First-principles data

reaction Ir(acac)(CO)2* → Ir(CO)2* + acac* on Ir(111) precovered with 7.4 Si per nm², 1.61 nm² cell, acac: acetylacetonate / rev-vdW-DF2 / breaking Ir-O bond distance at the TS: 3.66 Å / magnitude of the TS imaginary frequency with the slab atoms held fixed: 32 cm^-1 / net Bader charge of the adsorbate at the transition state: -1.04 e / change in forward activation energy on including zero-point energy: -0.05 eV